Formula, Space group, Functional, Cell volume per atom [A^3/atom]
RhAu3, Pm-3m, r2SCAN, 16.6